First-principles data

Formula  System  Functional  Result
gaseous MgH(NMe2)⁺  doublet, cation of: (dimethylamido)hydridomagnesium  ωB97X-D3(BJ)  centre-to-ligand Mg–H distance 1.659 Å; distance between the magnesium and nitrogen atoms 2.067 Å; H–Mg–N angle 180 degrees
gaseous MgH(NH2)  name: amidohydridomagnesium  ωB97X-D3(BJ)  centre-to-ligand Mg–H distance 1.697 Å; distance between the magnesium and nitrogen atoms 1.892 Å; H–Mg–N angle 180 degrees
gaseous MgH(tBu)⁺  doublet, cation of: (tert-butyl)hydridomagnesium  ωB97X-D3(BJ)  centre-to-ligand Mg–H distance 1.658 Å; centre-to-ligand Mg–C distance 2.238 Å; C–Mg–H angle 179 degrees
gaseous MgH(tBu)⁻  doublet, anion of: (tert-butyl)hydridomagnesium  ωB97X-D3(BJ)  centre-to-ligand Mg–H distance 1.791 Å; centre-to-ligand Mg–C distance 2.184 Å; C–Mg–H angle 117 degrees